Simulation summary

We ran r2SCAN+SOC on v(Ir)× in AuIr₂Te₄ in Fd-3m, cubic (56-atom cell, chemical potentials of the pure elements) (remark: doubtful: it includes the strain energy of another functional's geometry) and found that its formation energy is 1.97 eV. We ran GGA-PBEsol on substitutional tantalum on the yttrium site in Y$_3$AlO in Pm$\bar{3}$m, #221 (1-in-24 replacement) and found that its density of states within about 0.4 eV of the Fermi level is 0.549 states/eV per atom. We ran r²SCAN on neutral indium on the yttrium site in CaYPt$_4$In$_2$ in P$\bar{6}$m2, #187 (simulation box of 32 atoms) and found that its mean outward shift of the defect site's first shell of neighbours is -0.050 Å and its largest shift of a host atom is 0.056 Å. When neutral interstitial oxygen in La$_2$CdZnAs$_2$O$_2$ in P$\bar{4}$m2, #115 (32-atom supercell, elemental reference states) is calculated with HSE (remark: doubtful: it includes the strain energy of another functional's geometry), the formation energy is -1.70 eV. We ran HSE06+D3(BJ) on a 2D form of HfSbTe$_4$ in C2/m, #12 (1L) and found that its work function is 5.40 eV. When neutral aluminum on the zirconium site (site 2 of 2) in Zr$_4$AlC$_2$Sb in P$\bar{6}$m2, #187 (32-atom supercell, elemental reference states) is calculated with r2SCAN+D3(BJ)-ATM+SOC (remark: doubtful: it includes the strain energy of another functional's geometry), the formation energy is 2.53 eV. When ZrTi$_3$Co$_4$Ge$_4$ in Pm, #6 is calculated with PET-OMat-S (machine-learned potential), the formation energy is -0.64 eV per atom. When SrCa$_3$Pd$_4$ in P4/mmm, #123 is calculated with MACE-MPA-0 (machine-learned potential), the bulk modulus is 53 GPa. When K2Li2ThS4 in C2/m is calculated with DD-r2SCANH, the calculated widest gap near the Fermi level is 4.509 eV and the calculated gap between filled and empty levels is 4.509 eV. When Cd4LaZn in Pmma is calculated with GGA-PBEsol, the volume is 22.3 Å³ per atom. When Ta$_4$MoCr(110) in P4/mmm, #123 (t$_{film}$ = 4.5 Å) is calculated with HSE03 (remark: doubtful), the density of states within about 0.2 eV of the Fermi level is 0.819 states/eV per atom. We ran r²SCAN on CrTi$_3$TaC$_5$ in R3m, #160 and found that its lattice constant a is 3.081 Å and its lattice constant c is 36.99 Å. When CoAg(10$\bar{1}$0) in P$\bar{3}$m1, #164 (t$_{film}$ = 9.3 Å) is calculated with GGA-PBEsol, the work function is 4.77 eV. When Cd$_2$Zn$_2$S$_3$Se in R3m, #160 is calculated with HISS, the calculated widest gap near the Fermi level is 2.633 eV and the calculated gap between filled and empty levels is 2.633 eV. We ran HSE on substitutional selenium on the oxygen site (4-fold site) in bridgmanite (MgSiO$_3$) (1-in-24 replacement) and found that its substitution energy is 8.56 eV. When Ge substituting for C (site 3 of 8) in WSiC2 in R3m (12.5% Ge) is calculated with GGA-PBEsol, the density of states within about 0.4 eV of the Fermi level is 0.444 states/eV per atom.